Computed values

Formula	Case	Theory	Remark	Result
gaseous cyclo[CH2CH2CH2CH2CH2CH2CH2CH2]	10 Pa in 100 Pa of N2	unimolecular rate theory on PBE0-D3(BJ)	the same calculation in ωB97M-V missed its lab check on main-group rates; faster routes may be missing	log10 of an upper bound on the total one-step unimolecular decomposition rate in s⁻¹ (100 °C) -35.0; log10 of an upper bound on the total one-step unimolecular decomposition rate in s⁻¹ (200 °C) -23.9; log10 of an upper bound on the total one-step unimolecular decomposition rate in s⁻¹ (300 °C) -16.6; log10 of an upper bound on the total one-step unimolecular decomposition rate in s⁻¹ (400 °C) -11.5; temperature at which an upper bound on the total one-step unimolecular decomposition rate reaches 0.01 s⁻¹ 720 °C
gaseous SiI2	10 Pa in 100 Pa of N2	unimolecular rate theory on CCSD(T)//PBE0-D3(BJ)	the same calculation in ωB97M-V missed its lab check on main-group rates	log10 of an upper bound on the total one-step unimolecular decomposition rate in s⁻¹ (100 °C) -27.0; log10 of an upper bound on the total one-step unimolecular decomposition rate in s⁻¹ (200 °C) -19.3; log10 of an upper bound on the total one-step unimolecular decomposition rate in s⁻¹ (300 °C) -14.4; log10 of an upper bound on the total one-step unimolecular decomposition rate in s⁻¹ (400 °C) -10.9
gaseous chd	10 Pa in 100 Pa of N2, chd: 1,3-cyclohexadiene	unimolecular rate theory on ωB97M-V//PBE0-D3(BJ)	this method missed its lab check on main-group rates; faster routes may be missing	log10 of an upper bound on the total one-step unimolecular decomposition rate in s⁻¹ (100 °C) -27.2; log10 of an upper bound on the total one-step unimolecular decomposition rate in s⁻¹ (200 °C) -17.9; log10 of an upper bound on the total one-step unimolecular decomposition rate in s⁻¹ (300 °C) -11.9; log10 of an upper bound on the total one-step unimolecular decomposition rate in s⁻¹ (400 °C) -7.6; temperature at which an upper bound on the total one-step unimolecular decomposition rate reaches 0.01 s⁻¹ 600 °C
gaseous AlBr2Cl	10 Pa in 100 Pa of N2	unimolecular rate theory on PBE0-D3(BJ)	the same calculation in ωB97M-V missed its lab check on main-group rates	log10 of an upper bound on the total one-step unimolecular decomposition rate in s⁻¹ (100 °C) -41.4; log10 of an upper bound on the total one-step unimolecular decomposition rate in s⁻¹ (200 °C) -29.9; log10 of an upper bound on the total one-step unimolecular decomposition rate in s⁻¹ (300 °C) -22.6; log10 of an upper bound on the total one-step unimolecular decomposition rate in s⁻¹ (400 °C) -17.5
gaseous NbCl3	10 Pa in 100 Pa of N2	unimolecular rate theory on PBE0-D3(BJ)	the same calculation in ωB97M-V missed its lab check on main-group rates	log10 of an upper bound on the total one-step unimolecular decomposition rate in s⁻¹ (100 °C) -43.8; log10 of an upper bound on the total one-step unimolecular decomposition rate in s⁻¹ (200 °C) -31.8; log10 of an upper bound on the total one-step unimolecular decomposition rate in s⁻¹ (300 °C) -24.1; log10 of an upper bound on the total one-step unimolecular decomposition rate in s⁻¹ (400 °C) -18.8
gaseous AlH2(EtCp)	10 Pa in 100 Pa of N2	unimolecular rate theory on ωB97M-V//PBE0-D3(BJ)	this method missed its lab check on main-group rates	log10 of an upper bound on the total one-step unimolecular decomposition rate in s⁻¹ (100 °C) -16.4; log10 of an upper bound on the total one-step unimolecular decomposition rate in s⁻¹ (200 °C) -10.1; log10 of an upper bound on the total one-step unimolecular decomposition rate in s⁻¹ (300 °C) -6.0; log10 of an upper bound on the total one-step unimolecular decomposition rate in s⁻¹ (400 °C) -3.1; temperature at which an upper bound on the total one-step unimolecular decomposition rate reaches 0.01 s⁻¹ 450 °C
gaseous WO2	10 Pa in 100 Pa of N2	unimolecular rate theory on PBE0-D3(BJ)	the same calculation in ωB97M-V missed its lab check on main-group rates; spin-orbit coupling is treated only roughly; a ground state's spin is unsure	log10 of an upper bound on the total one-step unimolecular decomposition rate in s⁻¹ (100 °C) -80.7; log10 of an upper bound on the total one-step unimolecular decomposition rate in s⁻¹ (200 °C) -61.6; log10 of an upper bound on the total one-step unimolecular decomposition rate in s⁻¹ (300 °C) -49.2; log10 of an upper bound on the total one-step unimolecular decomposition rate in s⁻¹ (400 °C) -40.5
gaseous CoI2	10 Pa in 100 Pa of N2	unimolecular rate theory on r2SCAN-D4//PBE0-D3(BJ)	the same calculation in ωB97M-V missed its lab check on main-group rates; spin-orbit coupling is treated only roughly	log10 of an upper bound on the total one-step unimolecular decomposition rate in s⁻¹ (100 °C) -29.7; log10 of an upper bound on the total one-step unimolecular decomposition rate in s⁻¹ (200 °C) -21.2; log10 of an upper bound on the total one-step unimolecular decomposition rate in s⁻¹ (300 °C) -15.7; log10 of an upper bound on the total one-step unimolecular decomposition rate in s⁻¹ (400 °C) -11.9
gaseous SiCl2	10 Pa in 100 Pa of N2	unimolecular rate theory on ωB97M(2)//PBE0-D3(BJ)	the same calculation in ωB97M-V missed its lab check on main-group rates	log10 of an upper bound on the total one-step unimolecular decomposition rate in s⁻¹ (100 °C) -50.5; log10 of an upper bound on the total one-step unimolecular decomposition rate in s⁻¹ (200 °C) -37.8; log10 of an upper bound on the total one-step unimolecular decomposition rate in s⁻¹ (300 °C) -29.5; log10 of an upper bound on the total one-step unimolecular decomposition rate in s⁻¹ (400 °C) -23.8
gaseous CH3OH	10 Pa in 100 Pa of N2	unimolecular rate theory on CCSD(T)//PBE0-D3(BJ)	the same calculation in ωB97M-V missed its lab check on main-group rates	log10 of an upper bound on the total one-step unimolecular decomposition rate in s⁻¹ (100 °C) -37.7; log10 of an upper bound on the total one-step unimolecular decomposition rate in s⁻¹ (200 °C) -26.8; log10 of an upper bound on the total one-step unimolecular decomposition rate in s⁻¹ (300 °C) -19.7; log10 of an upper bound on the total one-step unimolecular decomposition rate in s⁻¹ (400 °C) -14.8
gaseous Zr(N(CH3)2)4	10 Pa in 100 Pa of N2	unimolecular rate theory on PBE0-D3(BJ)	the same calculation in ωB97M-V missed its lab check on main-group rates	log10 of an upper bound on the total one-step unimolecular decomposition rate in s⁻¹ (100 °C) -12.9; log10 of an upper bound on the total one-step unimolecular decomposition rate in s⁻¹ (200 °C) -6.7; log10 of an upper bound on the total one-step unimolecular decomposition rate in s⁻¹ (300 °C) -2.3; log10 of an upper bound on the total one-step unimolecular decomposition rate in s⁻¹ (400 °C) 0.8; temperature at which an upper bound on the total one-step unimolecular decomposition rate reaches 0.01 s⁻¹ 310 °C
gaseous IrO3	10 Pa in 100 Pa of N2	unimolecular rate theory on PBE0-D3(BJ)	the same calculation in ωB97M-V missed its lab check on main-group rates	log10 of an upper bound on the total one-step unimolecular decomposition rate in s⁻¹ (100 °C) -44.2; log10 of an upper bound on the total one-step unimolecular decomposition rate in s⁻¹ (200 °C) -32.2; log10 of an upper bound on the total one-step unimolecular decomposition rate in s⁻¹ (300 °C) -24.5; log10 of an upper bound on the total one-step unimolecular decomposition rate in s⁻¹ (400 °C) -19.1
gaseous CH3CHO	10 Pa in 100 Pa of N2	unimolecular rate theory on ωB97M-V//PBE0-D3(BJ)	this method missed its lab check on main-group rates; faster routes may be missing	log10 of an upper bound on the total one-step unimolecular decomposition rate in s⁻¹ (100 °C) -32.8; log10 of an upper bound on the total one-step unimolecular decomposition rate in s⁻¹ (200 °C) -22.6; log10 of an upper bound on the total one-step unimolecular decomposition rate in s⁻¹ (300 °C) -16.1; log10 of an upper bound on the total one-step unimolecular decomposition rate in s⁻¹ (400 °C) -11.5
gaseous Al(N(CH3)2)2(hfac)	10 Pa in 100 Pa of N2, hfac: hexafluoroacetylacetonate	unimolecular rate theory on ωB97M-V//PBE0-D3(BJ)	this method missed its lab check on main-group rates	log10 of an upper bound on the total one-step unimolecular decomposition rate in s⁻¹ (100 °C) -18.2; log10 of an upper bound on the total one-step unimolecular decomposition rate in s⁻¹ (200 °C) -11.5; log10 of an upper bound on the total one-step unimolecular decomposition rate in s⁻¹ (300 °C) -6.7; log10 of an upper bound on the total one-step unimolecular decomposition rate in s⁻¹ (400 °C) -2.9; temperature at which an upper bound on the total one-step unimolecular decomposition rate reaches 0.01 s⁻¹ 425 °C
gaseous CH3C(O)NCH2	10 Pa in 100 Pa of N2	unimolecular rate theory on ωB97M(2)//PBE0-D3(BJ)	the same calculation in ωB97M-V missed its lab check on main-group rates; faster routes may be missing	log10 of an upper bound on the total one-step unimolecular decomposition rate in s⁻¹ (100 °C) -23.3; log10 of an upper bound on the total one-step unimolecular decomposition rate in s⁻¹ (200 °C) -14.4; log10 of an upper bound on the total one-step unimolecular decomposition rate in s⁻¹ (300 °C) -8.6; log10 of an upper bound on the total one-step unimolecular decomposition rate in s⁻¹ (400 °C) -4.8; temperature at which an upper bound on the total one-step unimolecular decomposition rate reaches 0.01 s⁻¹ 505 °C
gaseous Ti(CH3)2Cp2	10 Pa in 100 Pa of N2	unimolecular rate theory on CCSD(T)//PBE0-D3(BJ)	the same calculation in ωB97M-V missed its lab check on main-group rates	log10 of an upper bound on the total one-step unimolecular decomposition rate in s⁻¹ (100 °C) -3.8; log10 of an upper bound on the total one-step unimolecular decomposition rate in s⁻¹ (200 °C) -0.4; log10 of an upper bound on the total one-step unimolecular decomposition rate in s⁻¹ (300 °C) 2.2; log10 of an upper bound on the total one-step unimolecular decomposition rate in s⁻¹ (400 °C) 4.4; temperature at which an upper bound on the total one-step unimolecular decomposition rate reaches 0.01 s⁻¹ 145 °C
gaseous RhH(PF3)4	10 Pa in 100 Pa of N2	unimolecular rate theory on ωB97M(2)//PBE0-D3(BJ)	the same calculation in ωB97M-V missed its lab check on main-group rates	log10 of an upper bound on the total one-step unimolecular decomposition rate in s⁻¹ (100 °C) 1.0; log10 of an upper bound on the total one-step unimolecular decomposition rate in s⁻¹ (200 °C) 5.1; log10 of an upper bound on the total one-step unimolecular decomposition rate in s⁻¹ (300 °C) 6.4; log10 of an upper bound on the total one-step unimolecular decomposition rate in s⁻¹ (400 °C) 6.7; temperature at which an upper bound on the total one-step unimolecular decomposition rate reaches 0.01 s⁻¹ 50 °C
gaseous NbI3	10 Pa in 100 Pa of N2	unimolecular rate theory on PBE0-D3(BJ)	the same calculation in ωB97M-V missed its lab check on main-group rates	log10 of an upper bound on the total one-step unimolecular decomposition rate in s⁻¹ (100 °C) -25.6; log10 of an upper bound on the total one-step unimolecular decomposition rate in s⁻¹ (200 °C) -17.6; log10 of an upper bound on the total one-step unimolecular decomposition rate in s⁻¹ (300 °C) -12.5; log10 of an upper bound on the total one-step unimolecular decomposition rate in s⁻¹ (400 °C) -9.0; temperature at which an upper bound on the total one-step unimolecular decomposition rate reaches 0.01 s⁻¹ 780 °C
gaseous Si3H8	10 Pa in 100 Pa of N2	unimolecular rate theory on r2SCAN-D4//PBE0-D3(BJ)	the same calculation in ωB97M-V missed its lab check on main-group rates	log10 of an upper bound on the total one-step unimolecular decomposition rate in s⁻¹ (100 °C) -16.0; log10 of an upper bound on the total one-step unimolecular decomposition rate in s⁻¹ (200 °C) -8.9; log10 of an upper bound on the total one-step unimolecular decomposition rate in s⁻¹ (300 °C) -4.2; log10 of an upper bound on the total one-step unimolecular decomposition rate in s⁻¹ (400 °C) -1.1; temperature at which an upper bound on the total one-step unimolecular decomposition rate reaches 0.01 s⁻¹ 365 °C
gaseous NbCl5	10 Pa in 100 Pa of N2	unimolecular rate theory on ωB97M(2)//PBE0-D3(BJ)	the same calculation in ωB97M-V missed its lab check on main-group rates	log10 of an upper bound on the total one-step unimolecular decomposition rate in s⁻¹ (100 °C) -21.7; log10 of an upper bound on the total one-step unimolecular decomposition rate in s⁻¹ (200 °C) -13.5; log10 of an upper bound on the total one-step unimolecular decomposition rate in s⁻¹ (300 °C) -8.3; log10 of an upper bound on the total one-step unimolecular decomposition rate in s⁻¹ (400 °C) -4.8; temperature at which an upper bound on the total one-step unimolecular decomposition rate reaches 0.01 s⁻¹ 525 °C
gaseous cyclo[C(C(CH3)2)CHCHC(CH2)CHCH]	10 Pa in 100 Pa of N2	unimolecular rate theory on PBE0-D3(BJ)	the same calculation in ωB97M-V missed its lab check on main-group rates; faster routes may be missing	log10 of an upper bound on the total one-step unimolecular decomposition rate in s⁻¹ (100 °C) -21.0; log10 of an upper bound on the total one-step unimolecular decomposition rate in s⁻¹ (200 °C) -13.0; log10 of an upper bound on the total one-step unimolecular decomposition rate in s⁻¹ (300 °C) -7.7; log10 of an upper bound on the total one-step unimolecular decomposition rate in s⁻¹ (400 °C) -4.0; temperature at which an upper bound on the total one-step unimolecular decomposition rate reaches 0.01 s⁻¹ 470 °C
gaseous Ir(C2H4)2Cp	10 Pa in 100 Pa of N2	unimolecular rate theory on ωB97M-V//PBE0-D3(BJ)	this method missed its lab check on main-group rates	log10 of an upper bound on the total one-step unimolecular decomposition rate in s⁻¹ (100 °C) -9.6; log10 of an upper bound on the total one-step unimolecular decomposition rate in s⁻¹ (200 °C) -3.6; log10 of an upper bound on the total one-step unimolecular decomposition rate in s⁻¹ (300 °C) 0.3; log10 of an upper bound on the total one-step unimolecular decomposition rate in s⁻¹ (400 °C) 2.9; temperature at which an upper bound on the total one-step unimolecular decomposition rate reaches 0.01 s⁻¹ 235 °C
gaseous Mo(CH2CHCH2)4	10 Pa in 100 Pa of N2	unimolecular rate theory on ωB97M(2)//PBE0-D3(BJ)	the same calculation in ωB97M-V missed its lab check on main-group rates; far from the other functionals	log10 of an upper bound on the total one-step unimolecular decomposition rate in s⁻¹ (100 °C) -11.4; log10 of an upper bound on the total one-step unimolecular decomposition rate in s⁻¹ (200 °C) -4.4; log10 of an upper bound on the total one-step unimolecular decomposition rate in s⁻¹ (300 °C) 0.2; log10 of an upper bound on the total one-step unimolecular decomposition rate in s⁻¹ (400 °C) 3.4; temperature at which an upper bound on the total one-step unimolecular decomposition rate reaches 0.01 s⁻¹ 245 °C
gaseous WOBr	10 Pa in 100 Pa of N2	unimolecular rate theory on ωB97M(2)//PBE0-D3(BJ)	the same calculation in ωB97M-V missed its lab check on main-group rates; spin-orbit coupling is treated only roughly; a ground state's spin is unsure	log10 of an upper bound on the total one-step unimolecular decomposition rate in s⁻¹ (100 °C) -42.9; log10 of an upper bound on the total one-step unimolecular decomposition rate in s⁻¹ (200 °C) -31.9; log10 of an upper bound on the total one-step unimolecular decomposition rate in s⁻¹ (300 °C) -24.7; log10 of an upper bound on the total one-step unimolecular decomposition rate in s⁻¹ (400 °C) -19.7
gaseous TiI4	10 Pa in 100 Pa of N2	unimolecular rate theory on r2SCAN-D4//PBE0-D3(BJ)	the same calculation in ωB97M-V missed its lab check on main-group rates	log10 of an upper bound on the total one-step unimolecular decomposition rate in s⁻¹ (100 °C) -19.2; log10 of an upper bound on the total one-step unimolecular decomposition rate in s⁻¹ (200 °C) -12.3; log10 of an upper bound on the total one-step unimolecular decomposition rate in s⁻¹ (300 °C) -7.9; log10 of an upper bound on the total one-step unimolecular decomposition rate in s⁻¹ (400 °C) -4.9; temperature at which an upper bound on the total one-step unimolecular decomposition rate reaches 0.01 s⁻¹ 540 °C
gaseous ZrI3	10 Pa in 100 Pa of N2	unimolecular rate theory on ωB97M(2)//PBE0-D3(BJ)	the same calculation in ωB97M-V missed its lab check on main-group rates; a ground state's spin is unsure	log10 of an upper bound on the total one-step unimolecular decomposition rate in s⁻¹ (100 °C) -35.9; log10 of an upper bound on the total one-step unimolecular decomposition rate in s⁻¹ (200 °C) -25.6; log10 of an upper bound on the total one-step unimolecular decomposition rate in s⁻¹ (300 °C) -19.1; log10 of an upper bound on the total one-step unimolecular decomposition rate in s⁻¹ (400 °C) -14.5
gaseous HCl	10 Pa in 100 Pa of N2	unimolecular rate theory on ωB97M(2)//PBE0-D3(BJ)	the same calculation in ωB97M-V missed its lab check on main-group rates	log10 of an upper bound on the total one-step unimolecular decomposition rate in s⁻¹ (100 °C) -52.5; log10 of an upper bound on the total one-step unimolecular decomposition rate in s⁻¹ (200 °C) -40.0; log10 of an upper bound on the total one-step unimolecular decomposition rate in s⁻¹ (300 °C) -31.8; log10 of an upper bound on the total one-step unimolecular decomposition rate in s⁻¹ (400 °C) -26.1
gaseous CH2CCCCH2	10 Pa in 100 Pa of N2	unimolecular rate theory on ωB97M-V//PBE0-D3(BJ)	this method missed its lab check on main-group rates; faster routes may be missing	log10 of an upper bound on the total one-step unimolecular decomposition rate in s⁻¹ (100 °C) -30.3; log10 of an upper bound on the total one-step unimolecular decomposition rate in s⁻¹ (200 °C) -20.2; log10 of an upper bound on the total one-step unimolecular decomposition rate in s⁻¹ (300 °C) -13.7; log10 of an upper bound on the total one-step unimolecular decomposition rate in s⁻¹ (400 °C) -9.0; temperature at which an upper bound on the total one-step unimolecular decomposition rate reaches 0.01 s⁻¹ 650 °C
gaseous CH3CHCHC(CH3)O	10 Pa in 100 Pa of N2	unimolecular rate theory on ωB97M(2)//PBE0-D3(BJ)	the same calculation in ωB97M-V missed its lab check on main-group rates; faster routes may be missing	log10 of an upper bound on the total one-step unimolecular decomposition rate in s⁻¹ (100 °C) -31.1; log10 of an upper bound on the total one-step unimolecular decomposition rate in s⁻¹ (200 °C) -20.5; log10 of an upper bound on the total one-step unimolecular decomposition rate in s⁻¹ (300 °C) -13.6; log10 of an upper bound on the total one-step unimolecular decomposition rate in s⁻¹ (400 °C) -8.7; temperature at which an upper bound on the total one-step unimolecular decomposition rate reaches 0.01 s⁻¹ 615 °C
gaseous CH2CHNCH2	10 Pa in 100 Pa of N2	unimolecular rate theory on CCSD(T)//PBE0-D3(BJ)	the same calculation in ωB97M-V missed its lab check on main-group rates; faster routes may be missing	log10 of an upper bound on the total one-step unimolecular decomposition rate in s⁻¹ (100 °C) -31.7; log10 of an upper bound on the total one-step unimolecular decomposition rate in s⁻¹ (200 °C) -21.2; log10 of an upper bound on the total one-step unimolecular decomposition rate in s⁻¹ (300 °C) -14.4; log10 of an upper bound on the total one-step unimolecular decomposition rate in s⁻¹ (400 °C) -9.8; temperature at which an upper bound on the total one-step unimolecular decomposition rate reaches 0.01 s⁻¹ 705 °C
gaseous BH2N(C(CH3)(NCH3))(CH3)	10 Pa in 100 Pa of N2	unimolecular rate theory on r2SCAN-D4//PBE0-D3(BJ)	the same calculation in ωB97M-V missed its lab check on main-group rates; faster routes may be missing	log10 of an upper bound on the total one-step unimolecular decomposition rate in s⁻¹ (100 °C) -21.1; log10 of an upper bound on the total one-step unimolecular decomposition rate in s⁻¹ (200 °C) -12.8; log10 of an upper bound on the total one-step unimolecular decomposition rate in s⁻¹ (300 °C) -7.4; log10 of an upper bound on the total one-step unimolecular decomposition rate in s⁻¹ (400 °C) -3.6; temperature at which an upper bound on the total one-step unimolecular decomposition rate reaches 0.01 s⁻¹ 455 °C
gaseous MoCp(CO)2(NO)	10 Pa in 100 Pa of N2	unimolecular rate theory on ωB97M(2)//PBE0-D3(BJ)	the same calculation in ωB97M-V missed its lab check on main-group rates; a ground state's spin is unsure	log10 of an upper bound on the total one-step unimolecular decomposition rate in s⁻¹ (100 °C) -11.4; log10 of an upper bound on the total one-step unimolecular decomposition rate in s⁻¹ (200 °C) -5.1; log10 of an upper bound on the total one-step unimolecular decomposition rate in s⁻¹ (300 °C) -1.0; log10 of an upper bound on the total one-step unimolecular decomposition rate in s⁻¹ (400 °C) 1.8; temperature at which an upper bound on the total one-step unimolecular decomposition rate reaches 0.01 s⁻¹ 270 °C